HSE06 gives vanadium substituting for Mg in GaScMgO<sub>4</sub> [Imma, no. 74] a transition level above valence band (+3/+2) of 0.29 eV, a transition level below conduction band (+3/+2) of 4.49 eV, a transition level above valence band (+2/+1) of 1.77 eV, a transition level below conduction band (+2/+1) of 3.01 eV, a transition level above valence band (+1/0) of 3.64 eV and a transition level below conduction band (+1/0) of 1.14 eV.

r²SCAN gives the (101) surface of chalcopyrite SnZnN<sub>2</sub> [I-42d, no. 122] (top layer half a plane of Zn, then N and Zn and, on the other side, top layer half a plane of Zn, then N and Sn) a mean surface energy of 2.11 J/m² and a mean tensile surface stress averaged over directions of -0.4 N/m.

r²SCAN+rVV10 predicts that the (010) surface of C<sub>14</sub>H<sub>16</sub>N<sub>2</sub>O<sub>8</sub>Zn [P-1, no. 2] (top layer O, then 2 H, half a plane of H, O and CH, from the bulk band edges) has an electron affinity of 4.53 eV.

r²SCAN+rVV10 predicts that a self-trapped electron in C6H6N4O3Pb [P-1] (remark: the carrier may be free) has a trapping energy of 0.47 eV, a level below conduction band of 1.05 eV, a distortion energy of 0.58 eV and a hopping barrier of 0.47 eV.